First-principles data

a-SiO2 slab with 4.1 surface OH per nm², reaction O-H* + MoCl5 → O-MoCl4* + HCl at a full inhibitor layer of acetic acid (bound by AcOH + OH* → C2H3O2* + H2O; 3.4 per nm²), less one molecule per cell,, 1.45 nm² cell, gas at 10 Pa by transition-state theory on HSE06-D3(BJ)//r2SCAN+rVV10 (remark: not checked against measurements; one patch of a glass that a learned potential made; the slab has a lower form; with estimated vibrations) -> log10 of the net rate per site in s⁻¹ at 250 °C, ignoring competing reactions -1.8, log10 of the net rate per site in s⁻¹ at 400 °C, ignoring competing reactions -1.6, log10 of the net rate per site in s⁻¹ at 550 °C, ignoring competing reactions -1.4